Computed values

According to HSE03, Nb2Cr3Co (No. 166) has a mean density of states in a window of roughly ±0.2 eV centred on E_F of 0.870 states/eV per atom.
At the HSE12+SOC level, ZrRuRh2B (No. 123) shows a mean density of states in a window of roughly ±0.2 eV centred on E_F of 0.406 states/eV per atom.
At the PBEsol level, MoP (P-6m2) shows a mean density of states in a window of roughly ±0.2 eV centred on E_F of 0.387 states/eV per atom, a mean carrier speed at the Fermi energy of 6.274 10⁵ m/s, a G_H of 145.7 GPa, a VRH Young's modulus of 363.0 GPa, a C11 of 366.1 GPa and a C12 of 131.4 GPa.
According to optPBE-vdW, Cu2SnTe3 (No. 44) has a mean density of states in a window of roughly ±0.2 eV centred on E_F of 0.189 states/eV per atom.
According to PBEsol, MoN (No. 160) has a mean density of states in a window of roughly ±0.2 eV centred on E_F of 0.409 states/eV per atom, a mean carrier speed at the Fermi energy of 6.224 10⁵ m/s, a direction-averaged Drude plasma frequency of 6.843 eV, an intraband plasma energy for polarisation parallel to the basal plane of 8.166 eV, a free-carrier plasma energy in the c direction of 2.665 eV and a product of resistivity and electron mean free path, averaged over directions of 7.238 10⁻¹⁶ Ω m².
At the PBEsol level, L12 TaIr3 (No. 221) shows a mean density of states in a window of roughly ±0.2 eV centred on E_F of 0.368 states/eV per atom, a mean carrier speed at the Fermi energy of 6.056 10⁵ m/s, a direction-averaged Drude plasma frequency of 5.400 eV and a product of resistivity and electron mean free path, averaged over directions of 13.09 10⁻¹⁶ Ω m².
At the r2SCAN level, MgAuZn2Se4 (I-42m) shows a mean density of states in a window of roughly ±0.2 eV centred on E_F of 0.599 states/eV per atom.
At the r2SCAN level, NbMo7 (No. 123) shows a mean density of states in a window of roughly ±0.2 eV centred on E_F of 0.489 states/eV per atom.
At the WC level, Au3Ag2In (No. 187) (shear strain of +0.75% between the [11-20] and [0001] directions) shows a mean density of states in a window of roughly ±0.2 eV centred on E_F of 0.280 states/eV per atom, a strain energy of 0.089 meV atom⁻¹ and a shear stress of 0.220 GPa.
According to r2SCAN+rVV10, ZrTe2 (No. 166) (uniaxially strained by +2.4% along [11-20], zero transverse strain) has a mean density of states in a window of roughly ±0.2 eV centred on E_F of 0.184 states/eV per atom and a mean carrier speed at the Fermi energy of 3.984 10⁵ m/s.
According to r2SCAN+rVV10, Zn3Al (No. 139) has a mean density of states in a window of roughly ±0.2 eV centred on E_F of 0.275 states/eV per atom and a mean carrier speed at the Fermi energy of 14.47 10⁵ m/s.
According to HSE12s+SOC, ordered NbSe0.75S0.25 (No. 187) (under an applied pressure of 15 GPa) (remark: doubtful: the average over energy may be far from the value at the Fermi level itself, and can even change the other way) has a mean density of states in a window of roughly ±0.2 eV centred on E_F of 0.406 states/eV per atom.